{"compound": "GaAs (F-43m) with Zr on 3.12% of the Ga sites (6.9×10²⁰ cm⁻³)", "system": "periodic array of neutral dopants, at the undoped r2SCAN lattice", "method": "r2SCAN meta-GGA", "remark": "not checked against measurements", "calculated band gap change due to dopant-induced lattice strain alone [eV]": -0.079}